NiSi in No. 62, beryllium impurity atoms dissolved, chemical-potential range limited by precipitation of the pure elements or by vacancies forming spontaneously, without other compounds as competing phases by optB86b-vdW on r2SCAN geometries (remark: not checked against measurements) -> equilibrium activation energy for diffusion by the interstitial mechanism, relative to its most stable site (Ni-rich limit) 3.20 eV, equilibrium activation energy for diffusion by the interstitial mechanism, relative to its most stable site (Si-rich limit) 2.22 eV
MoN in Pnma, dissolved Ta, rich limits set by the pure elements or spontaneous vacancies, ignoring other compounds by PBEsol on r2SCAN geometries (remark: not checked against measurements; the perfect host can distort, which makes this less sure; this route is in doubt) -> equilibrium activation energy for diffusion by the interstitial mechanism, relative to its most stable site (Mo-rich limit) 10.48 eV, equilibrium activation energy for diffusion by the interstitial mechanism, relative to its most stable site (N-rich limit) 11.55 eV
HfN in No. 225, cadmium impurity atoms dissolved, chemical-potential range limited by precipitation of the pure elements or by vacancies forming spontaneously, without other compounds as competing phases by r2SCAN (remark: not checked against measurements) -> equilibrium activation energy for diffusion by the interstitial mechanism, relative to its most stable site (Hf-rich limit) 11.23 eV, equilibrium activation energy for diffusion by the interstitial mechanism, relative to its most stable site (N-rich limit) 12.12 eV
NiSi2 in Fm-3m, dissolved Co, rich limits set by the pure elements or spontaneous vacancies, ignoring other compounds by optB86b-vdW on r2SCAN geometries (remark: not checked against measurements) -> equilibrium activation energy for diffusion by the interstitial mechanism, relative to its most stable site (Ni-rich limit) 3.45 eV, equilibrium activation energy for diffusion by the interstitial mechanism, relative to its most stable site (Si-rich limit) 4.41 eV
Ti2N in No. 136, palladium impurity atoms dissolved, chemical-potential range limited by precipitation of the pure elements or by vacancies forming spontaneously, without other compounds as competing phases by optB86b-vdW on r2SCAN geometries (remark: not checked against measurements) -> equilibrium activation energy for diffusion by the interstitial mechanism, relative to its most stable site (Ti-rich limit) 1.34 eV, equilibrium activation energy for diffusion by the interstitial mechanism, relative to its most stable site (N-rich limit) 3.52 eV
MoP in No. 187, iridium impurity atoms dissolved, chemical-potential range limited by precipitation of the pure elements or by vacancies forming spontaneously, without other compounds as competing phases by optB86b-vdW on r2SCAN geometries (remark: not checked against measurements) -> equilibrium activation energy for diffusion by the interstitial mechanism, relative to its most stable site (Mo-rich limit) 5.64 eV, equilibrium activation energy for diffusion by the interstitial mechanism, relative to its most stable site (P-rich limit) 7.02 eV
Ta in No. 136, palladium impurity atoms dissolved by PBEsol on r2SCAN geometries (remark: the same calculation in r2SCAN missed its lab check) -> equilibrium interstitial diffusion activation energy Q, measured from its lowest-energy site 4.49 eV
TaN in No. 189, sodium impurity atoms dissolved, chemical-potential range limited by precipitation of the pure elements or by vacancies forming spontaneously, without other compounds as competing phases by PBEsol on r2SCAN geometries (remark: not checked against measurements; may not be converged with the cell's size; this route is in doubt) -> equilibrium activation energy for diffusion by the interstitial mechanism, relative to its most stable site (Ta-rich limit) 9.02 eV, equilibrium activation energy for diffusion by the interstitial mechanism, relative to its most stable site (N-rich limit) 11.70 eV
NbSi2 in No. 180, iron impurity atoms dissolved, chemical-potential range limited by precipitation of the pure elements or by vacancies forming spontaneously, without other compounds as competing phases by r2SCAN (remark: not checked against measurements) -> equilibrium activation energy for diffusion by the interstitial mechanism, relative to its most stable site (Nb-rich limit) 3.26 eV, equilibrium activation energy for diffusion by the interstitial mechanism, relative to its most stable site (Si-rich limit) 3.13 eV
IrSi in No. 62, aluminum impurity atoms dissolved, chemical-potential range limited by precipitation of the pure elements or by vacancies forming spontaneously, without other compounds as competing phases by r2SCAN (remark: not checked against measurements) -> equilibrium activation energy for diffusion by the interstitial mechanism, relative to its most stable site (Ir-rich limit) 3.05 eV, equilibrium activation energy for diffusion by the interstitial mechanism, relative to its most stable site (Si-rich limit) 2.82 eV
Ti in No. 194, beryllium impurity atoms dissolved by PBEsol on r2SCAN geometries (remark: the same calculation in r2SCAN missed its lab check) -> equilibrium interstitial diffusion activation energy Q, measured from its lowest-energy site 1.85 eV
TiSi2 in No. 63, lithium impurity atoms dissolved, chemical-potential range limited by precipitation of the pure elements or by vacancies forming spontaneously, without other compounds as competing phases by PBEsol on r2SCAN geometries (remark: not checked against measurements) -> equilibrium activation energy for diffusion by the interstitial mechanism, relative to its most stable site (Ti-rich limit) 4.95 eV, equilibrium activation energy for diffusion by the interstitial mechanism, relative to its most stable site (Si-rich limit) 4.05 eV
TiSi in No. 62, nickel impurity atoms dissolved, chemical-potential range limited by precipitation of the pure elements or by vacancies forming spontaneously, without other compounds as competing phases by PBEsol on r2SCAN geometries (remark: not checked against measurements) -> equilibrium activation energy for diffusion by the interstitial mechanism, relative to its most stable site (Ti-rich limit) 4.11 eV, equilibrium activation energy for diffusion by the interstitial mechanism, relative to its most stable site (Si-rich limit) 2.80 eV
CoSi2 in No. 225, chromium impurity atoms dissolved, chemical-potential range limited by precipitation of the pure elements or by vacancies forming spontaneously, without other compounds as competing phases by optB86b-vdW on r2SCAN geometries (remark: not checked against measurements) -> equilibrium activation energy for diffusion by the interstitial mechanism, relative to its most stable site (Co-rich limit) 3.11 eV, equilibrium activation energy for diffusion by the interstitial mechanism, relative to its most stable site (Si-rich limit) 3.11 eV
TaC in Fm-3m, dissolved Re, rich limits set by the pure elements or spontaneous vacancies, ignoring other compounds by PBEsol on r2SCAN geometries (remark: not checked against measurements) -> equilibrium activation energy for diffusion by the interstitial mechanism, relative to its most stable site (Ta-rich limit) 9.71 eV, equilibrium activation energy for diffusion by the interstitial mechanism, relative to its most stable site (C-rich limit) 10.14 eV
HfB2 in P6/mmm, dissolved Be, rich limits set by the pure elements or spontaneous vacancies, ignoring other compounds by PBEsol on r2SCAN geometries (remark: not checked against measurements; may not be converged with the cell's size; this route is in doubt) -> equilibrium activation energy for diffusion by the interstitial mechanism, relative to its most stable site (Hf-rich limit) 8.48 eV, equilibrium activation energy for diffusion by the interstitial mechanism, relative to its most stable site (B-rich limit) 6.87 eV